First-principles data

[SevenNet-l3i5 (machine-learned potential)] Ti2NbMoCo4Al4 [Cm, No. 8]: E_form = -0.40 eV atom⁻¹